{"formula": "KAs4O6Cl", "sg": "P6/mmm, No. 191", "xc": "HSE06+BSE", "EB of the lowest-lying direct exciton [eV]": 0.784, "first bright exciton energy EX [eV]": 3.984, "RI at 589 nm (incl. excitons)": 2.057}